DFT results

Ba₂Tl₂O₅ (space group Ima2) | HSEsol+SOC | computed band gap 0.00 eV